Simulation summary

At the r2SCAN+rVV10 level, FrGdTe4 in P4/nbm shows a net magnetic moment μ of 0.00 μB/atom.